Q: What does PET-OMat-S (machine-learned potential) give for Mo2S3Se (space group R3m) (remark: doubtful: it includes the strain energy of another functional's geometry)?
A: The heat of formation is -0.81 eV per atom.